Calculated properties

GaO(010) surface (Immm, No. 71), 7.9 Å film / r²SCAN / E_vac − E_CBM 2.96 eV
monoclinic O6SbScSr2(010) surface, 5.7 Å film / r²SCAN / E_vac − E_CBM 2.11 eV
AuSbSrTe3(010) surface (P2_1/m, No. 11), 8.8 Å film / r²SCAN / E_vac − E_CBM 3.71 eV
I5InTl4(010) surface (Immm, No. 71), 3.4 Å film / r²SCAN+rVV10 / E_vac − E_CBM 2.49 eV
HfNiGe (F-43m), (110) surface, 8.2 Å film / HSE03 / E_vac − E_CBM 3.83 eV
InPS2Se2(100) surface (C2, No. 5), 14.7 Å film / HSE12s / E_vac − E_CBM 4.12 eV
In2SSe (Pmn2_1, No. 31), 2D sheet, 3 layers / HSE06+D3 / E_vac − E_CBM 4.37 eV
MoSSe3W (P2/m, No. 10), 2D sheet, 2 layers / MS1 / E_vac − E_CBM 4.03 eV
Ba2Se3 (I41md), (110) surface, 12.8 Å film / rev-vdW-DF2 / E_vac − E_CBM 3.63 eV
orthorhombic CuGeO3, 2D sheet, 2 layers / rVV10 (remark: not the ground state) / E_vac − E_CBM 6.21 eV
Cl6LiRbSn(11-20) surface (P312, No. 149), 6.5 Å film / r²SCAN+D3(BJ) / E_vac − E_CBM 4.29 eV
Cs2RbGaF6 (Fm-3m), (110) surface, 9.7 Å film / HSE / E_vac − E_CBM 1.56 eV
F6K3La(010) surface (C2/m, No. 12), 13.3 Å film / r²SCAN / E_vac − E_CBM 1.42 eV
Hf3S2Se3Te (Cm, No. 8), 2D sheet, 2 layers / r²SCAN+SOC / E_vac − E_CBM 4.87 eV
Cu4S4Zr(001) surface (I-42m, No. 121), 10.7 Å film / LDA / E_vac − E_CBM 4.77 eV
GaInSeTe (P6_3mc, No. 186), 2D sheet, 3 layers / r²SCAN+D3(BJ) (remark: doubtful) / E_vac − E_CBM 4.89 eV
F6LiOs(10-10) surface (R-3, No. 148), 4.6 Å film / HISS / E_vac − E_CBM 6.15 eV
TiSnS3Se (Pm), sheet, 2 layers / rev-vdW-DF2 (remark: doubtful) / E_vac − E_CBM 6.00 eV
S10Ti2Zr3 (C2/m, No. 12), 2D sheet, 1 layer / HISS / E_vac − E_CBM 5.42 eV
CsClF6 (R-3), (11-20) surface, 3.9 Å film / r²SCAN+SOC / E_vac − E_CBM 4.84 eV
AgS2Y(110) surface (C2/m, No. 12), 11.5 Å film / TASK / E_vac − E_CBM 2.26 eV
Ga2SeTe (P3m1, No. 156), 2D sheet, 1 layer / PBE0@PBE (remark: doubtful) / E_vac − E_CBM 3.14 eV
Mo2S3Te, 2D sheet / r²SCAN+rVV10 (remark: doubtful) / E_vac − E_CBM 4.77 eV
S3Sb2, neutral sulfur vacancy (VS) (3-fold site) in a sheet, 30-atom cell / GGA-PBEsol / E_vac − E_CBM 4.23 eV